First-principles data

Calculations on Ag diffusion along the coincidence interface of Ru(0001) with Ti-terminated TiN(111) (matched at 16:13 surface cells, rotated by 13.9°, TiN strained by 0.3% and 0.3%) with RPBE (remark: the same calculation in r2SCAN missed its lab check; an idealized interface) yield an activation energy for migration of the Ag–vacancy pair on Ru sites along [2-1-10] of 2.23 eV and an activation energy for migration of the Ag–vacancy pair on Ru sites along [01-10] of 2.23 eV.